Computed values

At the DFT (r2SCAN) level, Sc6Cu5Au (Cmmm) shows a N_3d(EF) of Sc in states/(eV·Sc atom) of 0.76, a N_3d(EF) of Cu in states/(eV·Cu atom) of 0.11 and a N_5d(EF) of Au in states/(eV·Au atom) of 0.070.

At the DFT (r2SCAN) level, ScMn4P2 (P42/mnm) shows a N_3d(EF) of Sc in states/(eV·Sc atom) of 0.51, a N_3d(EF) of Mn in states/(eV·Mn atom) of 0.66 and a N_3p(EF) of P in states/(eV·P atom) of 0.088.

According to DFT (r2SCAN), Ti₂TaSi₂ (P4/mbm) has a N_3d(EF) of Ti in states/(eV·Ti atom) of 0.64, a N_5d(EF) of Ta in states/(eV·Ta atom) of 0.48 and a N_3p(EF) of Si in states/(eV·Si atom) of 0.090.

According to DFT (r2SCAN), Sc2Zn16In (R3m) has a N_3d(EF) of Sc in states/(eV·Sc atom) of 0.69, a N_3d(EF) of Zn in states/(eV·Zn atom) of 0.005, a N_5s(EF) of In in states/(eV·In atom) of 0.025 and a N_5p(EF) of In in states/(eV·In atom) of 0.20.

At the DFT (r2SCAN) level, SrPdAsO₆ (P312) shows a N_4d(EF) of Sr in states/(eV·Sr atom) of 0.020, a N_4d(EF) of Pd in states/(eV·Pd atom) of 0.64, a N_4s(EF) of As in states/(eV·As atom) of 0.003, a N_4p(EF) of As in states/(eV·As atom) of 0.011 and a N_2p(EF) of O in states/(eV·O atom) of 0.36.

At the DFT (r2SCAN) level, Zr2Pt9Ge (P4/mmm) shows a N_4d(EF) of Zr in states/(eV·Zr atom) of 0.027, a N_5d(EF) of Pt in states/(eV·Pt atom) of 0.27, a N_4s(EF) of Ge in states/(eV·Ge atom) of 0.006 and a N_4p(EF) of Ge in states/(eV·Ge atom) of 0.16.

At the DFT (r2SCAN) level, UPd₂Sn (Pnma) shows a N_6d(EF) of U in states/(eV·U atom) of 0.52, a N_5f(EF) of U in states/(eV·U atom) of 1.52, a N_4d(EF) of Pd in states/(eV·Pd atom) of 0.24, a N_5s(EF) of Sn in states/(eV·Sn atom) of 0.022 and a N_5p(EF) of Sn in states/(eV·Sn atom) of 0.37.

At the DFT (r2SCAN) level, LaAu₄Zn₆ (P6̄m2) shows a N_5d(EF) of La in states/(eV·La atom) of 1.09, a N_4f(EF) of La in states/(eV·La atom) of 0.11, a N_5d(EF) of Au in states/(eV·Au atom) of 0.080 and a N_3d(EF) of Zn in states/(eV·Zn atom) of 0.007.

According to r2SCAN+rVV10, HgIn₄Te₃ (Pmn2₁) has a N_5d(EF) of Hg in states/(eV·Hg atom) of 0.001, a N_5s(EF) of In in states/(eV·In atom) of 0.003, a N_5p(EF) of In in states/(eV·In atom) of 0.003, a N_5s(EF) of Te in states/(eV·Te atom) of 0.00 and a N_5p(EF) of Te in states/(eV·Te atom) of 0.006.

At the DFT (r2SCAN) level, CrPd₁₅In₄ (P4/mmm) shows a N_3d(EF) of Cr in states/(eV·Cr atom) of 1.13, a N_4d(EF) of Pd in states/(eV·Pd atom) of 0.73, a N_5s(EF) of In in states/(eV·In atom) of 0.15 and a N_5p(EF) of In in states/(eV·In atom) of 0.15.

According to DFT (r2SCAN), Pd₁₅PtZn₄ (P4/mmm) has a N_4d(EF) of Pd in states/(eV·Pd atom) of 1.27, a N_5d(EF) of Pt in states/(eV·Pt atom) of 1.74 and a N_3d(EF) of Zn in states/(eV·Zn atom) of 0.016.

According to r2SCAN+rVV10, SrNiC (P4/nmm) has a N_4d(EF) of Sr in states/(eV·Sr atom) of 0.30, a N_3d(EF) of Ni in states/(eV·Ni atom) of 0.63 and a N_2p(EF) of C in states/(eV·C atom) of 0.33.

At the DFT (r2SCAN) level, La₃Co₂Cu₄ (C2/m) shows a N_5d(EF) of La in states/(eV·La atom) of 0.88, a N_4f(EF) of La in states/(eV·La atom) of 0.092, a N_3d(EF) of Co in states/(eV·Co atom) of 0.94 and a N_3d(EF) of Cu in states/(eV·Cu atom) of 0.11.

At the DFT (r2SCAN) level, Rb₂Al₂SnSi (P4mm) shows a N_3p(EF) of Al in states/(eV·Al atom) of 0.081, a N_5s(EF) of Sn in states/(eV·Sn atom) of 0.006, a N_5p(EF) of Sn in states/(eV·Sn atom) of 0.35 and a N_3p(EF) of Si in states/(eV·Si atom) of 0.23.

According to r2SCAN+rVV10, La4GaSbO (Cmcm) has a N_2p(EF) of O in states/(eV·O atom) of 0.052.

At the DFT (r2SCAN) level, Er2Ni2In (Cmmm) shows a N_5d(EF) of Er in states/(eV·Er atom) of 0.45, a N_3d(EF) of Ni in states/(eV·Ni atom) of 0.38, a N_5s(EF) of In in states/(eV·In atom) of 0.038 and a N_5p(EF) of In in states/(eV·In atom) of 0.42.